{"compound": "BaPbSn2O6", "space_group": "Amm2", "method": "GLLB-SC", "average electron effective mass [m_e]": 0.31}
{"compound": "Mg2Zn2S3Te", "space_group": "Pmmm", "method": "WC", "DOS near E_F (about ±0.2 eV) [states/eV per atom]": 0.102}
{"compound": "C40H24S2", "space_group": "P-1", "method": "rVV10", "remark": "doubtful", "direction-averaged hole mass m_h (harmonic mean) [m_e]": 1.192}
{"compound": "copper germanium selenide (Cu2GeSe3)", "space_group": "Cc", "system": "+3.6% shear strain between [100] and [010]", "method": "vdW-DF2", "E(ε) − E(0) [meV per atom]": 2.349, "tangential stress [GPa]": 0.838}
{"compound": "HfSnS3Se", "space_group": "Cm", "method": "r2SCAN+D3(BJ)", "Sn-site bond length averaged over the 6 nearest neighbours [Å]": 2.597}
{"compound": "Co2Pd2Ni3", "space_group": "Cm", "method": "EAM (force field)", "lowest q = 0 optical phonon frequency ν_opt (minus sign if imaginary) [1/cm]": 102.1}
{"compound": "TiFeGe", "space_group": "P63/mmc", "method": "PET-OMat-S (machine-learned potential)", "atomic volume [Å3/atom]": 13.7}
{"compound": "La3NbO7", "space_group": "Pnma", "system": "-2.4% biaxial strain in the (100) plane", "method": "HSE06 hybrid DFT", "calculated energy band gap [eV]": 4.36, "experiment": "unstrained La3NbO7 (phase not stated): band gap = 3.9 eV (powder)"}
{"compound": "Ta5Cr4Mo", "space_group": "P4/mmm", "system": "on the lattice of Ta5W4Mo", "method": "HSE06 hybrid DFT", "calculated energy band gap [eV]": 0.00}
{"compound": "LaY2O4", "space_group": "Cmcm", "system": "+0.75% biaxial strain in the (001) plane", "method": "MACE-MPA-0 (machine-learned potential)", "atomic volume [Å3/atom]": 15.3}
{"compound": "Ba2Cu2Cd2O5", "space_group": "C2/m", "method": "DFT (PBEsol)", "bulk modulus [GPa]": 87}
{"compound": "LaFeAl2O6", "space_group": "P4/mmm", "method": "SCAN", "remark": "not the ground state", "calculated energy band gap [eV]": 0.00}
{"compound": "scheelite lutetium orthoniobate", "space_group": "I41/a", "system": "+1.6% biaxial strain in the (001) plane", "method": "HSE06 hybrid DFT", "remark": "doubtful", "direction-averaged hole mass m_h (harmonic mean) [m_e]": 2.086}
{"compound": "Mn6BSi2", "space_group": "P-62m", "system": "no spin", "method": "r2SCAN meta-GGA", "atomic volume [Å3/atom]": 10.1}
{"compound": "CaTeSe2", "space_group": "P4mm", "method": "BEEF-vdW", "E_f [eV per atom]": -0.82}
{"compound": "In3GaAs2Sb2", "space_group": "Fmm2", "system": "+1.5% biaxial strain in the (001) plane, other dimensions held", "method": "DFT (PBEsol)", "average nearest-neighbour interatomic distance [Å]": 2.624, "shortest In nearest-neighbour distance [Å]": 2.681, "longest In–X distance (X = first-shell neighbor) [Å]": 2.811}